{"formula": "silver beryllium tin telluride Ag2BeSnTe4", "sg": "I-42m", "xc": "HSE06", "calculated band gap Eg [eV]": 0.28}
{"formula": "β-pyrochlore CsW2O6", "xc": "r2SCAN", "largest local moment [μB]": 0.23, "saturation magnetization [T]": 0.08, "magnetic energy difference ΔE = E_other − EFM (lowest-energy other order) [meV per magnetic atom]": 11}
{"formula": "Ba3Ti3O8", "sg": "P4/mmm", "xc": "r2SCAN", "B0 [GPa]": 141}
{"formula": "rock-salt ZrP(1 0 0)", "xc": "r2SCAN", "r2SCAN molecular adsorption energy of NH3 [eV]": -0.88}